{"compound": "In2GaP2As", "space_group": "Imm2", "method": "GGA-PBEsol", "theoretical band gap [eV]": 0.3}